MnWN2 (P63/mmc): calculated and measured properties

### Lattice constant a
| source | value | notes |
|---|---|---|
| DFT-PBEsol | 2.83 Å | calculated |
| lab | 2.922 Å | β, X-ray powder diffraction |

### Lattice constant c
| source | value | notes |
|---|---|---|
| DFT-PBEsol | 10.59 Å | calculated |
| lab | 10.897 Å | β, X-ray powder diffraction |